First-principles data

- Al(CH3)2 on η2-CuAl(001), Al/Cu termination, axes chosen so that b < c < a: optB88-vdW//rev-vdW-DF2 (remark: the same calculation in rev-vdW-DF2 missed its lab check) E_form (ref. Al(s), CH4(g), H2(g)) 0.32 eV
- Al (Fm-3m), randomly placed Ru atoms on Al sites, 5.8 per 100 lattice sites, atoms at rest, averaged over directions: r2SCAN + Kubo-Greenwood on PBEsol geometries residual resistivity ρ_0 34.6 μΩ cm, residual resistivity per unit defect concentration 6.0 μΩ cm per % of sites